1. Si: silicon with 2 Si added, structure bbde5a: PBEsol E<sub>rel</sub> (start = 0) -0.56 eV